DFT results

Calculations on the reaction Hf(NMe2)4 → C8H23HfN4* + H* (by C-H scission; Hf(NMe2)4 = tetrakis(dimethylamido)hafnium) at a full inhibitor layer of acetone (bound by acetone → C3H5O* + ½ H2; 4.7 per nm²) on bare tungsten(110) (1.48 nm² surface unit cell) with rev-vdW-DF2//r2SCAN+rVV10 (remark: not checked against measurements; an unconfirmed saddle) yield a TS energy relative to separated reactants of 1.28 eV, an Ea from the adsorbed state of 1.94 eV and an inhibitor-induced shift in transition-state energy (inhibited minus uninhibited surface, each at its best site) of 4.32 eV.
With optB88-vdW//r2SCAN+rVV10, we obtain for the reaction Ta(NtBu)(NMe2)3 → C10H26N4Ta* + H* (by C-H scission; Ta(NtBu)(NMe2)3 = (tert-butylimido)tris(dimethylamido)tantalum) at a full inhibitor layer of butanethiol (bound by BuSH → C4H9S* + ½ H2; 6.1 per nm²) on bare copper(111) (1.48 nm² surface unit cell) (remark: not checked against measurements; a surface atom is drawn up, over an unknown barrier; from a constrained structure, not a true saddle) a TS energy relative to separated reactants of 2.97 eV, an Ea from the adsorbed state of 3.78 eV and an inhibitor-induced shift in transition-state energy (inhibited minus uninhibited surface, each at its best site) of 3.58 eV.
With transition-state theory on HSE06-D3(BJ)//r2SCAN+rVV10, we obtain for the reaction Ru(tmm)(CO)3 → C7H5O3Ru* + H* (by C-H scission, and then H2O leaves to the gas; Ru(tmm)(CO)3 = tricarbonyl(trimethylenemethane)ruthenium) at a full inhibitor layer of ethanol (bound by EtOH + OH* → C2H5O* + H2O; 5.7 per nm²), less one molecule per cell, on OH-terminated wz-CoO(0001), 5.7 bridge-bonded OH per nm², a model for cobalt's native oxide (1.40 nm² surface unit cell, gas-phase pressure of 10 Pa) (remark: not checked against measurements; from a constrained structure, not a true saddle; other bonds change too; the inhibitors move aside, over an unknown barrier; with estimated vibrations) a base-10 logarithm of the per-site net rate in s⁻¹ at 150 °C, assuming no competing reactions of -24.6, a base-10 logarithm of the per-site net rate in s⁻¹ at 250 °C, assuming no competing reactions of -20.0 and a base-10 logarithm of the per-site net rate in s⁻¹ at 350 °C, assuming no competing reactions of -16.9.
Calculations on the reaction [C8H18O3P]* + Ru(tmm)(CO)3 → [C8H18O3P]Ru(tmm)(CO)2* + CO (Ru(tmm)(CO)3 = tricarbonyl(trimethylenemethane)ruthenium) at a full inhibitor layer of octylphosphonic acid (bound by OctPO3H2 + OH* → PC8H18O3* + H2O; 4.1 per nm²) on amorphous SiO2 film surface with an areal OH density of 4.1/nm² (1.45 nm² surface unit cell, gas-phase pressure of 10 Pa) with transition-state theory on r2SCAN+rVV10 (remark: not checked against measurements; from a constrained structure, not a true saddle; one patch of a glass that a learned potential made; the slab has a lower form; with estimated vibrations) yield an Arrhenius parameter Ea for the rate constant from the adsorbed state at 250 °C of 4.36 eV, a lg(A/s⁻¹) for the forward reaction of the adsorbed reactant, T = 250 °C of 11.9, a log10 k_fwd (k_fwd in s⁻¹, adsorbed reactant) at 250 °C of -30.1 and a lg of the reactive collision probability at the surface at 250 °C of -43.1.
With transition-state theory on ωB97M-V//r2SCAN+rVV10, we obtain for bis(ethylcyclopentadienyl)ruthenium adsorbed on a full inhibitor layer of aniline (bound by aniline → C6H6N* + H*; 1.7 per nm²) on bare a-HfO2 (1.19 nm² surface unit cell) (remark: not checked against measurements; crowded by its periodic images; one patch of a glass that a learned potential made; with estimated vibrations) a molecular desorption activation energy from the local Arrhenius slope at 250 °C of 1.07 eV, a log10 of the first-order rate constant for molecular desorption in s⁻¹ at 150 °C of 5.5, a log10 of the first-order rate constant for molecular desorption in s⁻¹ at 250 °C of 7.9 and a log10 of the first-order rate constant for molecular desorption in s⁻¹ at 350 °C of 9.6.
Calculations on the reaction Si-H* + RuO4 → Si-(RuO4·H)* on (OH + H)/Si(100)-(2×1) (1 OH and 1 H per dimer, all OH on the same side of the row) (1.18 nm² surface unit cell) with r2SCAN+rVV10 (remark: a structure isn't fully relaxed; its electronic state is in doubt; other bonds change too) yield a bond distance of the new H-O bond in the final state of 0.97 Å and a bond distance of the new O-Si bond in the final state of 1.64 Å.
With transition-state theory on rev-vdW-DF2//r2SCAN+rVV10, we obtain for the reaction O-H* + GaCl3 → O-GaCl2* + HCl at a full inhibitor layer of aniline (bound by aniline + OH* → C6H6N* + H2O; 4.5 per nm²) on amorphous Al2O3 film surface with an areal OH density of 7.2/nm² (1.11 nm² surface unit cell, gas-phase pressure of 10 Pa) (remark: not checked against measurements; from a constrained structure, not a true saddle; one patch of a glass that a learned potential made; the slab has a lower form; the top may be a constrained point on the way into the layer; with estimated vibrations) an Arrhenius parameter Ea for the rate constant from the adsorbed state at 250 °C of 1.65 eV, a log10 k_fwd (k_fwd in s⁻¹, adsorbed reactant) at 250 °C of -2.8, a lg(k_rev/s⁻¹), T = 250 °C of 2.5 and a lg of the reactive collision probability at the surface at 250 °C of -18.0.
Calculations on the reaction O-H* + Ru(dmbd)(CO)3 → O-Ru(CO)3(dmbd·H)* (Ru(dmbd)(CO)3 = tricarbonyl(2,3-dimethylbutadiene)ruthenium) on 4H-SiC(0001) slab with every top-layer silicon atom terminated by one OH group (0.98 nm² surface unit cell) with r2SCAN+rVV10 (remark: on the hexagonally stacked one of this polytype's two terraces) yield a bond distance of the new H-C bond in the final state of 1.12 Å and a bond distance of the new Ru-O bond in the final state of 2.13 Å.
Calculations on HfCl4 adsorbed on a full inhibitor layer of aniline (bound by aniline → C6H6N* + ½ H2; 3.4 per nm²), less one molecule per cell, on bare WC(0001), ending in W (0.88 nm² cell) with transition-state theory on rev-vdW-DF2//r2SCAN+rVV10 (remark: not checked against measurements; the layer has a lower form; with estimated vibrations) yield a molecular desorption activation energy from the local Arrhenius slope at 250 °C of 1.60 eV, a log10 of the first-order rate constant for molecular desorption in s⁻¹ at 150 °C of -1.5, a log10 of the first-order rate constant for molecular desorption in s⁻¹ at 250 °C of 2.2 and a log10 of the first-order rate constant for molecular desorption in s⁻¹ at 350 °C of 4.6.
Calculations on the reaction Mo(C6H6)2 → C12H11Mo* + H* (by C-H scission, and then H2O leaves to the gas, taking the surface's OH with it) on amorphous MoO3 with an OH density of 4.1 nm⁻², as a model of native Mo oxide (1.46 nm² surface unit cell, gas-phase pressure of 10 Pa) with transition-state theory on rev-vdW-DF2//r2SCAN+rVV10 (remark: not checked against measurements; a structure isn't fully relaxed; one patch of a glass that a learned potential made; other bonds change too; the path was followed in a higher electronic state) yield an Arrhenius activation energy for desorption of the gaseous product at 250 °C of 0.77 eV and a log10 of the desorption rate constant of the gaseous product in s⁻¹ at 250 °C of 9.6.
With transition-state theory on optB88-vdW//r2SCAN+rVV10, we obtain for the reaction CoCp2 → C10H9Co* + H* (by C-H scission; CoCp2 = bis(cyclopentadienyl)cobalt) at a full inhibitor layer of butanethiol (bound by BuSH → C4H9S* + ½ H2; 6.1 per nm²), less one molecule per cell, on bare Co(0001) (1.47 nm² cell, gas at 10 Pa) (remark: not checked against measurements; a higher saddle may lie on the way; an unconfirmed saddle; its electronic state is in doubt; with estimated vibrations) an Arrhenius parameter Ea for the rate constant from the adsorbed state at 250 °C of 1.39 eV and a log10 k_fwd (k_fwd in s⁻¹, adsorbed reactant) at 250 °C of -2.2.
With RPBE//r2SCAN+rVV10, we obtain for the reaction C5H7O2* + H2 → Hacac + H* at a full inhibitor layer of acetylacetone (enol) (bound by Hacac → C5H7O2* + H*; 2.6 per nm²) on bare C54-TiSi2(001) (1.57 nm² cell) (remark: r2SCAN+rVV10 missed its lab check on layers' densities and losses; the slab has a lower form) an energy of the separated products relative to the separated reactants of 0.98 eV.
Calculations on the reaction Ru(EtCp)(NC4H4) → C11H12NRu* + H* (by C-H scission, with the H going to the surface's N; Ru(EtCp)(NC4H4) = (ethylcyclopentadienyl)(pyrrolyl)ruthenium) on clean TiN(100) (1.16 nm² surface unit cell) with optB88-vdW//r2SCAN+rVV10 (remark: r2SCAN+rVV10 missed its lab check on barriers; a lower, reacted state exists; crowded by its periodic images) yield an Ea from the adsorbed state of 1.10 eV.
Calculations on the reaction Ru(EtCp)2 → C14H17Ru* + H* (by C-H scission; Ru(EtCp)2 = bis(ethylcyclopentadienyl)ruthenium) at a full inhibitor layer of 1-hexene (bound by BuCHCH2 → C6H11* + ½ H2; 4.4 per nm²) on bare Ru(0001) (1.57 nm² cell, gas at 10 Pa) with transition-state theory on rev-vdW-DF2//r2SCAN+rVV10 (remark: not checked against measurements; assumes that the H is carried off; with estimated vibrations) yield a base-10 logarithm of the per-site net rate in s⁻¹ at 150 °C, assuming no competing reactions of -17.9, a base-10 logarithm of the per-site net rate in s⁻¹ at 250 °C, assuming no competing reactions of -14.8 and a base-10 logarithm of the per-site net rate in s⁻¹ at 350 °C, assuming no competing reactions of -12.6.
Calculations on the reaction Ru(chd)(CO)2* + H2 → RuH(CO)2(chd·H)* (and then RuC8H10O2 leaves to the gas) on amorphous Ta2O5 at an OH density of 4.7 per nm² with adsorbed Ru(chd)(CO)2*, formed by loss of CO from Ru(chd)(CO)3 (1.27 nm² surface unit cell, gas-phase pressure of 10 Pa) with transition-state theory on r2SCAN+rVV10 (remark: not checked against measurements; a higher saddle may lie on the way; a lower path may exist; one patch of a glass that a learned potential made; the precursor's own reaction is doubtful; the saddle may be that of another motion; the slab has a lower form) yield a lg(A/s⁻¹) for the forward reaction of the adsorbed reactant, T = 250 °C of 11.5 and a log10 k_fwd (k_fwd in s⁻¹, adsorbed reactant) at 250 °C of 3.7.
Calculations on the reaction O-H* + Zr(NMe2)4 → O-Zr(NMe2)3* + HNMe2 (Zr(NMe2)4 = tetrakis(dimethylamido)zirconium) at a full inhibitor layer of aniline (bound by aniline + OH* → C6H6N* + H2O; 2.3 per nm²), less one molecule per cell, on hydroxylated m-ZrO2(-111) surface (4.5 bridging OH/nm²) (1.33 nm² surface unit cell, gas-phase pressure of 10 Pa) with transition-state theory on ωB97M-V//r2SCAN+rVV10 (remark: not checked against measurements; other bonds change too; with estimated vibrations) yield an Arrhenius parameter Ea for the rate constant from the adsorbed state at 250 °C of 0.08 eV, a log10 k_fwd (k_fwd in s⁻¹, adsorbed reactant) at 250 °C of 12.3, a lg(k_rev/s⁻¹), T = 250 °C of 11.4 and a lg of the reactive collision probability at the surface at 250 °C of 0.0.